DFT results

Task: estimate the r2SCAN ΔSCF on r2SCAN+rVV10 geometries result for a surface Ta atom (bonded to 5 N, and to O of the adsorbate; 0.5 Å below the adsorbate-free surface's top heavy atom; one of 2 alike) beside the adsorbed product of the step MoO2Cl2 → MoO2Cl* + Cl* on structurally distorted (100)-oriented cubic TaN with a bare surface (adsorbate coverage of 0.65 per nm²) (remark: its lab check passed, but had no case like this; the thin slab distorts; the surface is metastable, as it has a lower form; the program warned about the relaxation's electronic state; the slab is probably too thin, so it may be 0.4 eV off; its calibration, in a metal, may not carry over; the product may have lower forms).
Answer: core-level Ta 4f7/2 binding energy (from the Fermi level, calibrated to one measured line) 24.33 eV

Q: What does r2SCAN ΔSCF on r2SCAN+rVV10 geometries give for a surface Ta atom (bonded to 10 Ta, and to Cl and Si of the adsorbate; 0.1 Å above the adsorbate-free surface's top heavy atom) beside reacted Si2Cl6 (split into ClSi (on Ta), 5 × Cl (on Ta) and Si (on Ta)) on bare Ta(110) (coverage 0.81 per nm²) (remark: its lab check passed, but had no case like this; other products may be lower)?
A: The core-level Ta 4f7/2 binding energy (from the Fermi level, calibrated to one measured line) is 22.16 eV, the core-level Ta 4f7/2 binding-energy shift (relative to the substrate's own line) is 0.59 eV, the initial-state part of the Ta 4f7/2 shift (relative to the substrate's own line) is 0.65 eV and the final-state (screening) part of the Ta 4f7/2 shift (relative to the substrate's own line) is -0.06 eV.